Calculated properties

- ordered Ge₁.₅Si₀.₅C (space group No. 44), at 5 GPa: HSE06 D(E) averaged from about 0.2 eV below to about 0.2 eV above E_F 0.159 states/eV per atom
- KUF₆ (space group No. 148): HISS K_0 10 GPa